DFT results

monoclinic TaNb₂C₃ [No. 12] (C2/m site ordering) was studied in PBE, where its density equals 9.906 g/cm³, its mean nearest-neighbor separation equals 2.233 Å, its unit cell dimension a equals 5.486 Å, its b lattice parameter equals 9.509 Å, its length of lattice vector c equals 5.490 Å and its interaxial angle β in the conventional cell equals 109.4 deg.

Nd2CoO4 [Fmmm] was studied in PBEsol (remark: not the ground state), where its density equals 8.093 g/cm³, its mean nearest-neighbor separation equals 2.066 Å, its unit cell dimension a equals 5.212 Å, its b lattice parameter equals 5.272 Å, its length of lattice vector c equals 12.29 Å and its mean Co-site bond distance (CN = 4) equals 1.853 Å.

Within r2SCAN, SrAl2HfO6 [R32] is found to have a density of 6.789 g/cm³, a mean nearest-neighbor separation of 1.955 Å, a unit cell dimension a of 5.255 Å, a length of lattice vector c of 12.77 Å and a mean Sr-site bond distance (CN = 12) of 2.652 Å.

rhombohedral YAl₃N₄ [No. 166] was studied in PBE, where its density equals 4.697 g/cm³, its mean nearest-neighbor separation equals 2.124 Å, its unit cell dimension a equals 3.047 Å, its length of lattice vector c equals 59.59 Å and its mean Al-site bond distance (CN = 6) equals 2.103 Å.

Within PBEsol, tetragonal Co₈GeN [No. 111] is found to have a density of 8.030 g/cm³, a mean nearest-neighbor separation of 2.041 Å, a unit cell dimension a of 3.410 Å, a length of lattice vector c of 9.923 Å and a mean Ge-site bond distance (CN = 4) of 2.338 Å.

monoclinic TeSe [No. 5] (C2 ordering, 33% unlike pairs) was studied in PBEsol, where its density equals 5.890 g/cm³, its mean nearest-neighbor separation equals 2.585 Å, its unit cell dimension a equals 13.18 Å, its b lattice parameter equals 4.305 Å, its length of lattice vector c equals 7.280 Å and its interaxial angle β in the conventional cell equals 122.2 deg.

Within PBE, cubic Co₂SiO₄ [No. 227] (biaxial ε∥ = -3%, (001) plane) is found to have a density of 5.294 g/cm³, a mean nearest-neighbor separation of 1.762 Å, a smallest first-neighbour distance of silicon of 1.649 Å and a longest Si bond length in the first coordination shell of 1.649 Å. Experimentally, unstrained Co2SiO4 (spinel, Fd-3m) has a density of 5.17 g/cm³.

Within r2SCAN, trigonal ordered In₀.₅Ga₀.₅As [No. 156] is found to have a density of 5.423 g/cm³, a mean nearest-neighbor separation of 2.506 Å, a unit cell dimension a of 4.151 Å, a length of lattice vector c of 6.862 Å and a mean As-site bond distance (CN = 4) of 2.554 Å.

tetragonal Cd₄S₂SeTe [No. 99] was studied in rev-vdW-DF2, where its density equals 6.164 g/cm³, its mean nearest-neighbor separation equals 2.653 Å, its unit cell dimension a equals 3.878 Å, its length of lattice vector c equals 12.90 Å and its mean distance between the Cd site and its first-shell neighbors equals 2.713 Å.

tetragonal BaSnHfZrO₆ [No. 82] was studied in r2SCAN, where its density equals 7.279 g/cm³, its mean nearest-neighbor separation equals 2.205 Å, its unit cell dimension a equals 5.824 Å, its length of lattice vector c equals 8.362 Å and its mean Sn-site bond distance (CN = 4) equals 2.615 Å.

Within rev-vdW-DF2, orthorhombic MgGeO₂ [No. 36] is found to have a density of 4.445 g/cm³, a mean nearest-neighbor separation of 1.943 Å, a unit cell dimension a of 4.292 Å, a b lattice parameter of 4.511 Å, a length of lattice vector c of 9.954 Å and a mean Mg-site bond distance (CN = 4) of 2.119 Å.

Within rVV10, Zr4SeTe7 [P3m1] is found to have a density of 5.952 g/cm³, a mean nearest-neighbor separation of 2.918 Å, a unit cell dimension a of 3.942 Å, a length of lattice vector c of 27.72 Å and a mean Zr-site bond distance (CN = 6) of 2.929 Å.

Within r2SCAN, hexagonal Lu₄AsPSe₃ [No. 187] is found to have a density of 7.430 g/cm³, a mean nearest-neighbor separation of 2.764 Å, a unit cell dimension a of 8.416 Å, a length of lattice vector c of 3.799 Å and a mean Lu-site bond distance (CN = 6) of 2.887 Å.

trigonal CSi₅ [No. 156] was studied in PBE, where its density equals 2.485 g/cm³, its mean nearest-neighbor separation equals 2.139 Å, its unit cell dimension a equals 3.611 Å, its length of lattice vector c equals 9.020 Å and its mean C-site bond distance (CN = 4) equals 2.098 Å.

pyrite FeS₂ [No. 205] was studied in r2SCAN, where its density equals 5.050 g/cm³, its mean nearest-neighbor separation equals 2.182 Å, its unit cell dimension a equals 5.404 Å and its mean Fe-site bond distance (CN = 6) equals 2.259 Å. When it is measured, the density is 5.1 g/cm³ (pyrite, specific gravity) and a = 5.417 Å (pyrite).

rhombohedral In₂O₃ [No. 148] was studied in PBEsol, where its density equals 6.818 g/cm³, its mean nearest-neighbor separation equals 2.126 Å, its unit cell dimension a equals 5.555 Å, its length of lattice vector c equals 15.18 Å and its mean In-site bond distance (CN = 6) equals 2.204 Å. Experiment gives In2O3 (bcc, Ia-3) a density of 7.18 g/cm³.

Within PBEsol, tetragonal Y₆GaAlC₂ [No. 123] is found to have a density of 4.851 g/cm³, a mean nearest-neighbor separation of 2.607 Å, a unit cell dimension a of 4.819 Å, a length of lattice vector c of 9.640 Å and a mean Y-site bond distance (CN = 2) of 2.410 Å.

tetragonal Sr₂TiOsS₆ [No. 87] was studied in PBE, where its density equals 4.837 g/cm³, its mean nearest-neighbor separation equals 2.507 Å, its unit cell dimension a equals 6.352 Å, its length of lattice vector c equals 10.31 Å and its mean Os-site bond distance (CN = 6) equals 2.392 Å.

hexagonal WMoAs₂I₂ [No. 187] was studied in rev-vdW-DF2, where its density equals 8.864 g/cm³, its mean nearest-neighbor separation equals 2.686 Å, its unit cell dimension a equals 3.384 Å, its length of lattice vector c equals 12.91 Å and its mean As-site bond distance (CN = 3) equals 2.558 Å.

TlLiTi4O8 [F-43m] was studied in PBE, where its density equals 5.092 g/cm³, its mean nearest-neighbor separation equals 2.067 Å, its unit cell dimension a equals 8.846 Å and its mean Tl-site bond distance (CN = 4) equals 2.303 Å.

orthorhombic AlB₅P₆ [No. 38] was studied in PBE+D3(BJ), where its density equals 2.243 g/cm³, its mean nearest-neighbor separation equals 1.883 Å, its unit cell dimension a equals 6.880 Å, its b lattice parameter equals 3.285 Å, its length of lattice vector c equals 17.48 Å and its mean distance between the P site and its first-shell neighbors equals 1.880 Å.

Within PBEsol, orthorhombic ScGaAlN₃ [No. 44] is found to have a density of 5.229 g/cm³, a mean nearest-neighbor separation of 2.068 Å, a unit cell dimension a of 3.001 Å, a b lattice parameter of 4.342 Å, a length of lattice vector c of 8.953 Å and a mean Ga-site bond distance (CN = 6) of 2.136 Å.

trigonal B₆NSb₅ [No. 156] was studied in LDA, where its density equals 5.978 g/cm³, its mean nearest-neighbor separation equals 2.087 Å, its unit cell dimension a equals 3.577 Å, its length of lattice vector c equals 17.24 Å and its mean N-site bond distance (CN = 4) equals 1.966 Å.

Within PBE, ScAuC2 [P4/nmm] is found to have a density of 8.229 g/cm³, a mean nearest-neighbor separation of 1.816 Å, a unit cell dimension a of 3.685 Å, a length of lattice vector c of 7.903 Å and a mean Au-site bond distance (CN = 8) of 2.534 Å.

Cs2TeBrF6 [Fm-3m] was studied in r2SCAN, where its density equals 3.952 g/cm³, its mean nearest-neighbor separation equals 2.412 Å, its unit cell dimension a equals 9.956 Å and its mean Te-site bond distance (CN = 6) equals 2.005 Å.

CoCuAl2 [R3m] was studied in PBE, where its density equals 5.444 g/cm³, its mean nearest-neighbor separation equals 2.499 Å, its unit cell dimension a equals 2.748 Å, its length of lattice vector c equals 24.69 Å and its mean Co-site bond distance (CN = 12) equals 2.620 Å.

Within PBE, CaMgAsBr [Pmm2] (at 2 GPa) is found to have a density of 3.719 g/cm³, a mean nearest-neighbor separation of 2.743 Å, a smallest first-neighbour distance of calcium of 2.743 Å, a longest Ca bond length in the first coordination shell of 2.987 Å and a volume strain εV of -26.99 %.

cubic TbAg₂Ga [No. 225] (-1.6% strain applied along the [001] axis) was studied in PBEsol, where its density equals 9.656 g/cm³, its mean nearest-neighbor separation equals 2.917 Å, its smallest first-neighbour distance of gallium equals 2.917 Å, its longest Ga bond length in the first coordination shell equals 2.917 Å and its mean ε_trans equals 0.734 %.

Within PBEsol, orthorhombic Rb₄HCl₃ [No. 74] is found to have a density of 2.804 g/cm³, a mean nearest-neighbor separation of 3.135 Å, a unit cell dimension a of 6.453 Å, a b lattice parameter of 6.460 Å and a length of lattice vector c of 25.52 Å.

Within PBEsol, tetragonal TiRuNiPt [No. 99] is found to have a density of 12.36 g/cm³, a mean nearest-neighbor separation of 2.566 Å, a unit cell dimension a of 3.128 Å, a length of lattice vector c of 5.530 Å and a mean Pt-site bond distance (CN = 14) of 2.798 Å.

Within PBEsol, monoclinic FeNiB₂ [No. 13] is found to have a density of 7.298 g/cm³, a mean nearest-neighbor separation of 1.926 Å, a unit cell dimension a of 4.132 Å, a b lattice parameter of 4.126 Å, a length of lattice vector c of 7.562 Å and an interaxial angle β in the conventional cell of 106.0 deg.

rhombohedral Ca₂ZrHfO₆ [No. 160] was studied in PBE, where its density equals 5.198 g/cm³, its mean nearest-neighbor separation equals 2.096 Å, its unit cell dimension a equals 5.800 Å, its length of lattice vector c equals 14.67 Å and its minimum distance from Zr to any other atom equals 2.030 Å.